DFT results

an isolated pair of neutral Ti and V atoms (lowest electronic state found, relative to the separate atoms) was studied in scalar-relativistic r²SCAN (remark: not checked against measurements; r2SCAN's free Ti atom has a configuration that isn't the lowest in CCSD(T); r2SCAN's free V atom has a configuration that isn't the lowest in CCSD(T)), where its interaction potential at an internuclear distance of 1.4 Å equals 3.600 eV, its interaction potential at an internuclear distance of 1.5 Å equals 0.484 eV, its interaction potential at an internuclear distance of 1.6 Å equals -1.075 eV and its interaction potential at an internuclear distance of 1.8 Å equals -1.805 eV.

an isolated pair of neutral He and Mg atoms (lowest electronic state found, relative to the separate atoms) was studied in scalar-relativistic PBE0 (remark: not checked against measurements), where its interaction potential at an internuclear distance of 0.6 Å equals 63.48 eV, its interaction potential at an internuclear distance of 0.7 Å equals 40.54 eV, its interaction potential at an internuclear distance of 0.8 Å equals 25.88 eV, its interaction potential at an internuclear distance of 0.9 Å equals 16.68 eV, its interaction potential at an internuclear distance of 1 Å equals 10.93 eV and its interaction potential at an internuclear distance of 1.1 Å equals 7.326 eV.

the He + Nb system (two neutral atoms in free space) (pair energy minus the sum of the isolated-atom energies, lowest state found) was studied in scalar-relativistic r²SCAN (remark: not checked against measurements), where its interaction potential at an internuclear distance of 0.7 Å equals 74.98 eV, its interaction potential at an internuclear distance of 0.8 Å equals 47.56 eV, its interaction potential at an internuclear distance of 0.9 Å equals 30.79 eV, its interaction potential at an internuclear distance of 1 Å equals 19.97 eV, its interaction potential at an internuclear distance of 1.1 Å equals 12.81 eV and its interaction potential at an internuclear distance of 1.2 Å equals 8.076 eV.

Within scalar-relativistic LDA, an isolated pair of neutral Tc and In atoms (lowest electronic state found, relative to the separate atoms) (remark: not checked against measurements) is found to have an interaction potential at an internuclear distance of 2.4 Å of -2.515 eV.

an isolated pair of neutral Ca and Pd atoms (lowest electronic state found, relative to the separate atoms) was studied in scalar-relativistic PBE0 (remark: not checked against measurements), where its interaction potential at an internuclear distance of 0.6 Å equals 928.7 eV, its interaction potential at an internuclear distance of 0.7 Å equals 536.6 eV, its interaction potential at an internuclear distance of 0.8 Å equals 310.4 eV, its interaction potential at an internuclear distance of 0.9 Å equals 185.4 eV, its interaction potential at an internuclear distance of 1 Å equals 114.2 eV and its interaction potential at an internuclear distance of 1.1 Å equals 71.54 eV.

Within scalar-relativistic MP2, the Cl + Ir system (two neutral atoms in free space) (pair energy minus the sum of the isolated-atom energies, lowest state found) (remark: not checked against measurements; lacks spin-orbit coupling, which matters here) is found to have an interaction potential at an internuclear distance of 1 Å of 130.2 eV, an interaction potential at an internuclear distance of 1.1 Å of 79.00 eV, an interaction potential at an internuclear distance of 1.2 Å of 47.64 eV, an interaction potential at an internuclear distance of 1.3 Å of 28.06 eV, an interaction potential at an internuclear distance of 1.4 Å of 15.66 eV and an interaction potential at an internuclear distance of 1.5 Å of 7.818 eV.

Within scalar-relativistic PBE0, an isolated pair of neutral Se and Re atoms (lowest electronic state found, relative to the separate atoms) (remark: not checked against measurements; lacks spin-orbit coupling, which matters here) is found to have an interaction potential at an internuclear distance of 1.6 Å of 9.532 eV, an interaction potential at an internuclear distance of 1.8 Å of 0.988 eV, an interaction potential at an internuclear distance of 2 Å of -2.361 eV and an interaction potential at an internuclear distance of 2.2 Å of -3.384 eV.

an isolated pair of neutral Rb and Cs atoms (lowest electronic state found, relative to the separate atoms) was studied in scalar-relativistic PBE0 (remark: not checked against measurements), where its interaction potential at an internuclear distance of 0.8 Å equals 617.1 eV, its interaction potential at an internuclear distance of 0.9 Å equals 398.5 eV, its interaction potential at an internuclear distance of 1 Å equals 270.4 eV, its interaction potential at an internuclear distance of 1.1 Å equals 189.6 eV, its interaction potential at an internuclear distance of 1.2 Å equals 135.2 eV and its interaction potential at an internuclear distance of 1.3 Å equals 97.31 eV.

Within scalar-relativistic PBE0, the N + Rb system (two neutral atoms in free space) (pair energy minus the sum of the isolated-atom energies, lowest state found) (remark: not checked against measurements) is found to have an interaction potential at an internuclear distance of 1.6 Å of 2.551 eV, an interaction potential at an internuclear distance of 1.8 Å of 1.193 eV, an interaction potential at an internuclear distance of 2 Å of -0.229 eV and an interaction potential at an internuclear distance of 2.2 Å of -0.857 eV.

the Na + Co system (two neutral atoms in free space) (pair energy minus the sum of the isolated-atom energies, lowest state found) was studied in scalar-relativistic MP2 (remark: not checked against measurements; less sure, as one determinant describes the pair poorly), where its interaction potential at an internuclear distance of 0.3 Å equals 2451.2 eV.

the Li + Sc system (two neutral atoms in free space) (pair energy minus the sum of the isolated-atom energies, lowest state found) was studied in scalar-relativistic Hartree-Fock (remark: not checked against measurements), where its interaction potential at an internuclear distance of 0.7 Å equals 78.60 eV, its interaction potential at an internuclear distance of 0.8 Å equals 52.77 eV, its interaction potential at an internuclear distance of 0.9 Å equals 35.16 eV, its interaction potential at an internuclear distance of 1 Å equals 23.37 eV, its interaction potential at an internuclear distance of 1.1 Å equals 15.70 eV and its interaction potential at an internuclear distance of 1.2 Å equals 10.81 eV.

the Rb + Ir system (two neutral atoms in free space) (pair energy minus the sum of the isolated-atom energies, lowest state found) was studied in scalar-relativistic MP2 (remark: not checked against measurements; lacks spin-orbit coupling, which matters here), where its interaction potential at an internuclear distance of 1.1 Å equals 141.4 eV, its interaction potential at an internuclear distance of 1.2 Å equals 88.20 eV, its interaction potential at an internuclear distance of 1.3 Å equals 54.90 eV, its interaction potential at an internuclear distance of 1.4 Å equals 33.72 eV, its interaction potential at an internuclear distance of 1.5 Å equals 20.16 eV and its interaction potential at an internuclear distance of 1.6 Å equals 11.54 eV.

Within scalar-relativistic PBE0, an isolated pair of neutral Zn and Tc atoms (lowest electronic state found, relative to the separate atoms) (remark: not checked against measurements) is found to have an interaction potential at an internuclear distance of 0.7 Å of 583.7 eV, an interaction potential at an internuclear distance of 0.8 Å of 342.1 eV, an interaction potential at an internuclear distance of 0.9 Å of 210.5 eV, an interaction potential at an internuclear distance of 1 Å of 133.1 eV, an interaction potential at an internuclear distance of 1.1 Å of 85.28 eV and an interaction potential at an internuclear distance of 1.2 Å of 55.15 eV.

Within scalar-relativistic Hartree-Fock, the Co + Zr system (two neutral atoms in free space) (pair energy minus the sum of the isolated-atom energies, lowest state found) (remark: not checked against measurements) is found to have an interaction potential at an internuclear distance of 1.2 Å of 39.68 eV, an interaction potential at an internuclear distance of 1.3 Å of 25.71 eV, an interaction potential at an internuclear distance of 1.4 Å of 17.50 eV, an interaction potential at an internuclear distance of 1.5 Å of 12.66 eV, an interaction potential at an internuclear distance of 1.6 Å of 9.617 eV and an interaction potential at an internuclear distance of 1.8 Å of 5.336 eV.

Within scalar-relativistic ωB97M-V, the N + Si system (two neutral atoms in free space) (pair energy minus the sum of the isolated-atom energies, lowest state found) (remark: not checked against measurements) is found to have an interaction potential at an internuclear distance of 0.4 Å of 506.4 eV, an interaction potential at an internuclear distance of 0.45 Å of 365.9 eV, an interaction potential at an internuclear distance of 0.5 Å of 270.6 eV, an interaction potential at an internuclear distance of 0.6 Å of 158.1 eV, an interaction potential at an internuclear distance of 0.7 Å of 99.33 eV and an interaction potential at an internuclear distance of 0.8 Å of 64.23 eV.

the F + K system (two neutral atoms in free space) (pair energy minus the sum of the isolated-atom energies, lowest state found) was studied in scalar-relativistic r²SCAN (remark: not checked against measurements), where its interaction potential at an internuclear distance of 0.4 Å equals 812.6 eV, its interaction potential at an internuclear distance of 0.45 Å equals 614.4 eV, its interaction potential at an internuclear distance of 0.5 Å equals 464.8 eV, its interaction potential at an internuclear distance of 0.6 Å equals 258.1 eV, its interaction potential at an internuclear distance of 0.7 Å equals 144.6 eV and its interaction potential at an internuclear distance of 0.8 Å equals 83.63 eV.

the He + La system (two neutral atoms in free space) (pair energy minus the sum of the isolated-atom energies, lowest state found) was studied in scalar-relativistic r²SCAN (remark: not checked against measurements; r2SCAN's free La atom has a configuration that isn't the lowest in CCSD(T)), where its interaction potential at an internuclear distance of 0.6 Å equals 167.0 eV, its interaction potential at an internuclear distance of 0.7 Å equals 102.8 eV, its interaction potential at an internuclear distance of 0.8 Å equals 65.07 eV, its interaction potential at an internuclear distance of 0.9 Å equals 42.61 eV, its interaction potential at an internuclear distance of 1 Å equals 28.80 eV and its interaction potential at an internuclear distance of 1.1 Å equals 19.91 eV.

the N + Sn system (two neutral atoms in free space) (pair energy minus the sum of the isolated-atom energies, lowest state found) was studied in scalar-relativistic LDA (remark: not checked against measurements), where its interaction potential at an internuclear distance of 1.6 Å equals -2.667 eV and its interaction potential at an internuclear distance of 1.8 Å equals -4.095 eV.

the Mg + Kr system (two neutral atoms in free space) (pair energy minus the sum of the isolated-atom energies, lowest state found) was studied in scalar-relativistic PBE0 (remark: not checked against measurements), where its interaction potential at an internuclear distance of 3 Å equals 0.256 eV, its interaction potential at an internuclear distance of 3.25 Å equals 0.131 eV, its interaction potential at an internuclear distance of 3.5 Å equals 0.062 eV and its interaction potential at an internuclear distance of 3.75 Å equals 0.025 eV.

Within scalar-relativistic CCSD(T), the He + Hg system (two neutral atoms in free space) (pair energy minus the sum of the isolated-atom energies, lowest state found) (remark: not checked against measurements) is found to have an interaction potential at an internuclear distance of 0.35 Å of 735.1 eV, an interaction potential at an internuclear distance of 0.4 Å of 520.0 eV, an interaction potential at an internuclear distance of 0.45 Å of 375.1 eV, an interaction potential at an internuclear distance of 0.5 Å of 275.7 eV, an interaction potential at an internuclear distance of 0.6 Å of 157.0 eV and an interaction potential at an internuclear distance of 0.7 Å of 94.91 eV.

the N + Zn system (two neutral atoms in free space) (pair energy minus the sum of the isolated-atom energies, lowest state found) was studied in scalar-relativistic CCSD(T) (remark: not checked against measurements; less sure, as one determinant describes the pair poorly), where its interaction potential at an internuclear distance of 1.5 Å equals 2.167 eV and its interaction potential at an internuclear distance of 1.6 Å equals 1.271 eV.

an isolated pair of neutral Sr and Pd atoms (lowest electronic state found, relative to the separate atoms) was studied in scalar-relativistic MP2 (remark: not checked against measurements), where its interaction potential at an internuclear distance of 1.1 Å equals 118.0 eV, its interaction potential at an internuclear distance of 1.2 Å equals 73.38 eV, its interaction potential at an internuclear distance of 1.3 Å equals 45.59 eV, its interaction potential at an internuclear distance of 1.4 Å equals 27.89 eV, its interaction potential at an internuclear distance of 1.5 Å equals 16.54 eV and its interaction potential at an internuclear distance of 1.6 Å equals 9.283 eV.

the B + S system (two neutral atoms in free space) (pair energy minus the sum of the isolated-atom energies, lowest state found) was studied in scalar-relativistic MP2 (remark: not checked against measurements), where its interaction potential at an internuclear distance of 0.07 Å equals 10364.0 eV, its interaction potential at an internuclear distance of 0.1 Å equals 6154.5 eV, its interaction potential at an internuclear distance of 0.125 Å equals 4331.2 eV, its interaction potential at an internuclear distance of 0.15 Å equals 3209.5 eV, its interaction potential at an internuclear distance of 0.2 Å equals 1958.6 eV and its interaction potential at an internuclear distance of 0.25 Å equals 1292.6 eV.

the Ne + Cr system (two neutral atoms in free space) (pair energy minus the sum of the isolated-atom energies, lowest state found) was studied in scalar-relativistic ωB97M-V (remark: not checked against measurements), where its interaction potential at an internuclear distance of 2.6 Å equals 0.192 eV and its interaction potential at an internuclear distance of 2.8 Å equals 0.128 eV.

Within scalar-relativistic MP2, the Ru + Xe system (two neutral atoms in free space) (pair energy minus the sum of the isolated-atom energies, lowest state found) (remark: not checked against measurements; less sure, as one determinant describes the pair poorly) is found to have an interaction potential at an internuclear distance of 0.7 Å of 1097.3 eV.

Within scalar-relativistic LDA, an isolated pair of neutral P and Cu atoms (lowest electronic state found, relative to the separate atoms) (remark: not checked against measurements) is found to have an interaction potential at an internuclear distance of 0.2 Å of 8275.5 eV, an interaction potential at an internuclear distance of 0.25 Å of 5184.7 eV, an interaction potential at an internuclear distance of 0.3 Å of 3385.4 eV, an interaction potential at an internuclear distance of 0.35 Å of 2278.7 eV, an interaction potential at an internuclear distance of 0.4 Å of 1577.3 eV and an interaction potential at an internuclear distance of 0.45 Å of 1127.9 eV.

the V + Re system (two neutral atoms in free space) (pair energy minus the sum of the isolated-atom energies, lowest state found) was studied in scalar-relativistic PBE0 (remark: not checked against measurements), where its interaction potential at an internuclear distance of 0.7 Å equals 662.2 eV, its interaction potential at an internuclear distance of 0.8 Å equals 371.3 eV and its interaction potential at an internuclear distance of 0.9 Å equals 212.1 eV.

the Be + Cd system (two neutral atoms in free space) (pair energy minus the sum of the isolated-atom energies, lowest state found) was studied in scalar-relativistic PBE0 (remark: not checked against measurements), where its interaction potential at an internuclear distance of 2.6 Å equals -0.042 eV.

the Al + Cs system (two neutral atoms in free space) (pair energy minus the sum of the isolated-atom energies, lowest state found) was studied in scalar-relativistic MP2 (remark: not checked against measurements), where its interaction potential at an internuclear distance of 2.2 Å equals 2.599 eV, its interaction potential at an internuclear distance of 2.4 Å equals 1.222 eV, its interaction potential at an internuclear distance of 2.6 Å equals 0.433 eV and its interaction potential at an internuclear distance of 2.8 Å equals -0.002 eV.

Within scalar-relativistic LDA, the Kr + Ir system (two neutral atoms in free space) (pair energy minus the sum of the isolated-atom energies, lowest state found) (remark: not checked against measurements) is found to have an interaction potential at an internuclear distance of 0.35 Å of 9416.6 eV, an interaction potential at an internuclear distance of 0.4 Å of 6473.8 eV, an interaction potential at an internuclear distance of 0.45 Å of 4562.4 eV, an interaction potential at an internuclear distance of 0.5 Å of 3243.8 eV, an interaction potential at an internuclear distance of 0.6 Å of 1707.0 eV and an interaction potential at an internuclear distance of 0.7 Å of 972.7 eV.

an isolated pair of neutral F and Ru atoms (lowest electronic state found, relative to the separate atoms) was studied in scalar-relativistic MP2 (remark: not checked against measurements), where its interaction potential at an internuclear distance of 0.7 Å equals 232.7 eV, its interaction potential at an internuclear distance of 0.8 Å equals 132.5 eV, its interaction potential at an internuclear distance of 0.9 Å equals 78.17 eV, its interaction potential at an internuclear distance of 1 Å equals 46.35 eV, its interaction potential at an internuclear distance of 1.1 Å equals 26.71 eV and its interaction potential at an internuclear distance of 1.2 Å equals 14.31 eV.

Within scalar-relativistic LDA, an isolated pair of neutral V and Ba atoms (lowest electronic state found, relative to the separate atoms) (remark: not checked against measurements) is found to have an interaction potential at an internuclear distance of 2.2 Å of -1.287 eV and an interaction potential at an internuclear distance of 2.4 Å of -1.787 eV.